Crystal	Symmetry	Case	lab value	Theory	Remark	Enthalpy of formation [eV per atom]
alpha-NaAlO2	-	-	NaAlO2 (Pna21): formation enthalpy -273 kcal/mol (298 K)	PBE+D3	doubtful: it includes the strain energy of another functional's geometry	-2.68
Nb2PbS	Imm2	-	-	DFT (PBE)	doubtful: it includes the strain energy of another functional's geometry	-0.20
Hf2Ag	I4/mmm	-	-	RPBE	-	-0.11
WReS2Se2	P3m1	-	-	vdW-DF2	doubtful: it includes the strain energy of another functional's geometry	-0.28
Pt3Se2Te4	C2/m	C2/m order with 39% unlike pairs	-	optB88-vdW	doubtful: it includes the strain energy of another functional's geometry	-0.23
HfTa3O8	Cmmm	-	-	DFT (PBE)	doubtful: it includes the strain energy of another functional's geometry	-2.56
InGaS2	P3m1	-	-	DFT-LDA	doubtful: it includes the strain energy of another functional's geometry	-0.64
Sr2CrTiO6	Fm-3m	-	-	r2SCAN+rVV10	doubtful: it includes the strain energy of another functional's geometry	-3.15
Na3Hg	I4/mmm	-	Na3Hg (phase not stated): formation enthalpy -46.9 kJ/mol, or -0.122 eV/atom	DFT (PBEsol)	-	-0.13
6H-GeC	-	input structure: variant 2 in space group P63mc	-	DFT-LDA	-	0.38
GaHf2NbO8	I-4	-	-	DFT (PBEsol)	-	-2.97
ordered Hg0.5Mg0.5Se0.5Te0.5	R3m	-	-	PET-MAD-S 1.6+D3(BJ) (machine-learned potential)	-	-0.74
ordered In0.5GaAl0.5O3	Cm	-	-	r2SCAN meta-GGA	doubtful: it includes the strain energy of another functional's geometry	-2.32
Mo2Fe2NiSi4	P3m1	-	-	DFT (PBE)	doubtful: it includes the strain energy of another functional's geometry	-0.06
Na2CuBiF6	P4/mmm	-	-	DFT (PBEsol)	-	-2.02
AuGaF4	Cmmm	-	-	r2SCAN meta-GGA	doubtful: it includes the strain energy of another functional's geometry	-1.97
TiTaGe2Si2	F222	-	-	DFT (PBE)	doubtful: it includes the strain energy of another functional's geometry	-0.38
NbMo3S8	P-6m2	-	-	PBE+D3(BJ)	-	-1.05
ordered Si0.25Ge0.75O2	Pmm2	-	-	RPBE	-	-1.60
WTi3Si4	Pm	-	-	PET-MAD-S 1.6 (machine-learned potential)	-	-0.61
KLaHf2O6	P4/mmm	-	-	DFT (PBEsol)	-	-3.40
K2CuFeH6	P4/mmm	-	-	DFT (PBEsol)	-	-0.07
LaScO3	P3m1	-	-	DFT (PBE)	-	-3.35
TaNb2N3	P-6m2	-	-	DFT-LDA	-	-1.58
BaMn8P4	C2/m	-	-	DFT (PBE)	-	-0.51
ZrWB4	P-6m2	-	-	DFT (PBE)	-	-0.49
Pt2Pd2GeSi3	Pm	-	-	vdW-DF	doubtful: it includes the strain energy of another functional's geometry	-0.37
NaAgS	Pnma	-	-	PW91	doubtful: it includes the strain energy of another functional's geometry	-0.54
ordered ScIn0.5Ga0.5S3	Cm	-	-	DFT (PBE)	-	-1.20
B3PSb2	I-4m2	-	-	DFT (PBE)	-	0.26
CuMgS2	P-6m2	-	-	DFT (PBE)	-	-0.56
CoCu	Cmme	-	-	PET-OMat-S (machine-learned potential)	-	0.12